DFT results

HSEsol+SOC gives neutral interstitial molybdenum in WMo2VSe8 (Pmm2, orthorhombic) (supercell of 24 atoms) (remark: doubtful: the cells may differ in a second way, such as a distortion that only some of them made, so their differences needn't come from the stated change) a D(E) averaged from about 0.4 eV below to about 0.4 eV above EF of 0.093 states/eV per atom.
GGA-PBEsol gives a neutral Fe vacancy in FeNiZn2 (P4mm) (32-atom cell) a D(E) averaged from about 0.4 eV below to about 0.4 eV above EF of 0.600 states/eV per atom, a spin polarization around the Fermi energy of -22.23 %, a total spin moment ms of the cell of 18.97 Bohr magnetons and a maximum spin magnetic moment on a single atom of 2.444 Bohr magnetons.
r²SCAN predicts that manganese incorporated on the niobium sublattice (site 2 of 2) in α-niobium hemicarbide (Pnma, orthorhombic) (1/16 substitution) has a D(E) averaged from about 0.4 eV below to about 0.4 eV above EF of 0.390 states/eV per atom, a spin polarization around the Fermi energy of 4.86 %, a total spin moment ms of the cell of 1.8 Bohr magnetons and a maximum spin magnetic moment on a single atom of 2.664 Bohr magnetons.
AM05 gives HfTiNbN3 (P3m1, trigonal) (remark: doubtful: the result may have an error that comes from the set-up or the analysis) a D(E) averaged from about 0.4 eV below to about 0.4 eV above EF of 0.409 states/eV per atom.
GGA-PBEsol gives a neutral Ni interstitial in trigonal BaSi2 (P-3m1) (54-atom cell) a D(E) averaged from about 0.4 eV below to about 0.4 eV above EF of 0.361 states/eV per atom.
GGA-PBEsol gives Ir7Al (Immm, orthorhombic) a D(E) averaged from about 0.4 eV below to about 0.4 eV above EF of 0.818 states/eV per atom.
r²SCAN predicts that indium incorporated on the silicon sublattice in B2 iron monosilicide (1/16 substitution) (remark: doubtful: the average over energy may be far from the value at the Fermi level itself, and can even change the other way) has a D(E) averaged from about 0.4 eV below to about 0.4 eV above EF of 0.193 states/eV per atom.
TM gives a neutral vacancy on the silver sublattice in Pd5Ag4 (I4/mmm, tetragonal) (supercell of 27 atoms) a D(E) averaged from about 0.4 eV below to about 0.4 eV above EF of 0.768 states/eV per atom.
r²SCAN predicts that bismuth incorporated on the germanium sublattice (4-fold site) in Ba2AuIn4Ge3 (C222, orthorhombic) (1/9 substitution) has a D(E) averaged from about 0.4 eV below to about 0.4 eV above EF of 0.366 states/eV per atom.
vdW-DF-cx predicts that a neutral vacancy on the iridium sublattice (12-fold site) in Y2HfIr3 (P4/mmm, tetragonal) (supercell of 24 atoms) has a D(E) averaged from about 0.4 eV below to about 0.4 eV above EF of 0.585 states/eV per atom.
HISS predicts that palladium incorporated on the iridium sublattice in Mg3Y3Ir2Al (P31m, trigonal) (1/6 substitution) has a D(E) averaged from about 0.4 eV below to about 0.4 eV above EF of 0.495 states/eV per atom.
HSE06 gives a neutral vacancy on the yttrium sublattice (site 3 of 3) in Y5HfN6 (C2/m, monoclinic) (supercell of 36 atoms) a D(E) averaged from about 0.4 eV below to about 0.4 eV above EF of 0.002 states/eV per atom.
r²SCAN gives MgSc5Cu6 (Immm, orthorhombic) a D(E) averaged from about 0.4 eV below to about 0.4 eV above EF of 0.638 states/eV per atom.
r²SCAN gives a neutral vacancy on the tellurium sublattice (site 3 of 3) in ordered In0.75Ga0.25Te (Pmmm, orthorhombic) (supercell of 32 atoms) a D(E) averaged from about 0.4 eV below to about 0.4 eV above EF of 0.365 states/eV per atom.
HSE06 predicts that a neutral germanium antisite on the silicon site in ordered Ta2CSi0.5Ge0.5 (P-6m2, hexagonal) (supercell of 32 atoms) has a D(E) averaged from about 0.4 eV below to about 0.4 eV above EF of 0.269 states/eV per atom.
BEEF-vdW predicts that Ge substituting for Ga (12-fold site) in ZrIrGa5 (P4/mmm) (1 in 20) has a D(E) averaged from about 0.4 eV below to about 0.4 eV above EF of 0.410 states/eV per atom.